DFT results

vacancy-compensated In-doped Pca2₁ HfO2, In on 6.25% of cation sites and vacancies on 1.56% of O sites, stress-free, one Hf30In2O63 SQS, monodomain, 1 = long axis, 3 = polarization direction with fluorite as the nonpolar reference by HSE06 (remark: not checked against measurements) → elastic constant C11 365 GPa, elastic constant C22 408 GPa, elastic constant C33 411 GPa, elastic constant C23 134 GPa, elastic constant C13 108 GPa, elastic constant C12 143 GPa
vacancy-compensated Ga-doped Pca2₁ ZrO2, Ga on 6.25% of cation sites and vacancies on 1.56% of O sites, Zr30Ga2O63 SQS (one configuration), (001) film, in-plane strain -2% biaxial, single domain, long axis labelled 1, polarization axis labelled 3 with its sense taken from the fluorite parent by r2SCAN (remark: not checked against measurements) → elastic constant C11 378 GPa, elastic constant C22 396 GPa, elastic constant C33 416 GPa, elastic constant C23 149 GPa, elastic constant C13 115 GPa, elastic constant C12 176 GPa
(Be, Ti)-codoped w-GaN with Be on 12.5% and Ti on 12.5% of cation sites, zero pressure, one Ga36Be6Ti6N48 SQS, single-domain state by LDA (remark: not checked against measurements) → elastic constant C11 340 GPa, elastic constant C12 140 GPa, elastic constant C13 116 GPa, elastic constant C33 333 GPa, elastic constant C44 89 GPa
vacancy-compensated Dy-doped Pca2₁ ZrO2, Dy on 6.25% of cation sites and vacancies on 1.56% of O sites, stress-free, one Zr30Dy2O63 SQS, monodomain, 1 = long axis, 3 = polarization direction with fluorite as the nonpolar reference by HSE06 (remark: not checked against measurements) → elastic constant C11 333 GPa, elastic constant C22 386 GPa, elastic constant C33 385 GPa, elastic constant C23 128 GPa, elastic constant C13 101 GPa, elastic constant C12 132 GPa
polar orthorhombic (Pca21) Hf0.5Zr0.5O2 with Ba on 3.12% of the cation sites and compensating vacancies on 1.56% of the O sites, (111) film at -1% biaxial strain, one quasi-random Zr16Hf15BaO63 cell, single domain, axis 1 the long one and 3 along the polarization as counted from fluorite by PBEsol (remark: not checked against measurements) → elastic constant C11 381 GPa, elastic constant C22 357 GPa, elastic constant C33 353 GPa, elastic constant C23 120 GPa, elastic constant C13 120 GPa, elastic constant C12 150 GPa
polar orthorhombic (Pca21) ZrO2 with Fe on 6.25% of the cation sites and compensating vacancies on 1.56% of the O sites, stress-free, one quasi-random Zr30Fe2O63 cell, single domain, axis 1 the long one and 3 along the polarization as counted from fluorite by r²SCAN+rVV10 (remark: not checked against measurements) → elastic constant C11 345 GPa, elastic constant C22 377 GPa, elastic constant C33 380 GPa, elastic constant C23 129 GPa, elastic constant C13 107 GPa, elastic constant C12 139 GPa
vacancy-compensated Pb-doped Pca2₁ HfO2, Pb on 6.25% of cation sites and vacancies on 3.12% of O sites, stress-free, one Hf30Pb2O62 SQS, monodomain, 1 = long axis, 3 = polarization direction with fluorite as the nonpolar reference by r2SCAN (remark: not checked against measurements) → elastic constant C11 340 GPa, elastic constant C22 355 GPa, elastic constant C33 358 GPa, elastic constant C23 115 GPa, elastic constant C13 94 GPa, elastic constant C12 119 GPa
(Mg, Zr)-codoped w-Al0.75Sc0.25N with Mg on 4.17% and Zr on 4.17% of cation sites, zero pressure, one Al32Sc12Zr2Mg2N48 SQS, single-domain state by HSE06 (remark: not checked against measurements) → elastic constant C11 314 GPa, elastic constant C12 146 GPa, elastic constant C13 131 GPa, elastic constant C33 222 GPa, elastic constant C44 102 GPa
vacancy-compensated Tb-doped Pca2₁ HfO2, Tb on 12.5% of cation sites and vacancies on 3.12% of O sites, stress-free, one Hf28Tb4O62 SQS, monodomain, 1 = long axis, 3 = polarization direction with fluorite as the nonpolar reference by LDA (remark: not checked against measurements) → elastic constant C11 358 GPa, elastic constant C22 392 GPa, elastic constant C33 393 GPa, elastic constant C23 141 GPa, elastic constant C13 132 GPa, elastic constant C12 160 GPa
w-AlN:Y with Y at 16.7% of cation sites, (0001) film, εxx = εyy = +1%, single SQS cell (Al40Y8N48), single ferroelectric domain by PBEsol (remark: not checked against measurements) → elastic constant C11 289 GPa, elastic constant C12 127 GPa, elastic constant C13 114 GPa, elastic constant C33 248 GPa, elastic constant C44 94 GPa
polar orthorhombic (Pca21) HfO2 with Ti on 6.25% of the cation sites, (111) film at -2% biaxial strain, one quasi-random Hf30Ti2O64 cell, single domain, axis 1 the long one and 3 along the polarization as counted from fluorite by r2SCAN (remark: not checked against measurements) → elastic constant C11 431 GPa, elastic constant C22 428 GPa, elastic constant C33 413 GPa, elastic constant C23 141 GPa, elastic constant C13 129 GPa, elastic constant C12 172 GPa
GaN (wurtzite, compensated vacancies, cation sites 4.17% vacant, N sites 4.17% vacant), unstrained single-domain Ga46N46 supercell by HSE06 → elastic constant C11 315 GPa, elastic constant C12 114 GPa, elastic constant C13 84 GPa, elastic constant C33 329 GPa, elastic constant C44 80 GPa
ferroelectric ZrO2 (space group Pca2_1) doped with yttrium at 12.5% of the cation sites in clusters of neighboring atoms and compensated by vacancies at 3.12% of the oxygen sites, cell and ions relaxed to zero stress, Zr28Y4O62 cell, single-domain state, 1 along the long axis, 3 along P measured from the fluorite phase by HSE06 (remark: not checked against measurements; the polar phase is strongly distorted) → elastic constant C11 316 GPa, elastic constant C22 399 GPa, elastic constant C33 397 GPa, elastic constant C23 135 GPa, elastic constant C13 99 GPa, elastic constant C12 125 GPa
Sn-doped polar orthorhombic (Pca2_1) ZrO2 with Sn on 6.25% of the cation sites and uncompensated vacancies on 3.12% of the O sites, stress-free, one Zr30Sn2O62 SQS, monodomain, 1 = long axis, 3 = polarization direction with fluorite as the nonpolar reference by LDA (remark: not checked against measurements) → elastic constant C11 358 GPa, elastic constant C22 341 GPa, elastic constant C33 339 GPa, elastic constant C23 117 GPa, elastic constant C13 109 GPa, elastic constant C12 136 GPa
vacancy-compensated Yb-doped Pca2₁ Hf0.5Zr0.5O2, Yb on 6.25% of cation sites and vacancies on 1.56% of O sites, stress-free, one Hf15Zr15Yb2O63 SQS, monodomain, 1 = long axis, 3 = polarization direction with fluorite as the nonpolar reference by r2SCAN (remark: not checked against measurements) → elastic constant C11 358 GPa, elastic constant C22 387 GPa, elastic constant C33 387 GPa, elastic constant C23 128 GPa, elastic constant C13 109 GPa, elastic constant C12 141 GPa
w-AlN:In with In at 33.3% of cation sites, (0001) film, εxx = εyy = +3%, single SQS cell (Al32In16N48), single ferroelectric domain by PBEsol (remark: not checked against measurements) → elastic constant C11 268 GPa, elastic constant C12 90 GPa, elastic constant C13 95 GPa, elastic constant C33 248 GPa, elastic constant C44 89 GPa